First-principles data

Formula  System  Theory  Remark  Quadrupole coupling C_Q of ⁶⁷Zn [MHz]  Field-gradient asymmetry η
amorphous In-Zn oxide (In:Zn = 1:1)  Zn atom (with a share of the trapped electrons; neighbours O at 1.91, 2.00 and 2.09 Å; nearest metal In at 2.51 Å; 3.61 Å from the defect) at interstitial H (charge -1; as a hydroxyl; nearest metals Zn at 2.5 Å, In at 2.6 Å, In at 2.8 Å, Zn at 2.8 Å and In at 3.5 Å)  HSE06 on r2SCAN geometries  such values missed their lab check; a learned potential made the glass; it may ionize in a larger cell; metals trap two of the electrons, and in HSE06 such forms are almost never as stable as charge +1; includes a lasting rearrangement of the glass  -22.8  0.48
amorphous gallium zinc oxide with an atomic Ga:Zn ratio of 2:1  Zn atom (bonded to 4 O; 3.26 Å from the defect) at an O vacancy (charge +2; the missing O was bonded to 3 Ga; nearest metals Ga at 2.7 Å, Ga at 2.7 Å, Ga at 3.3 Å, Zn at 3.3 Å and Ga at 3.3 Å)  r2SCAN  such values missed their lab check; a learned potential made the glass  39.5  0.21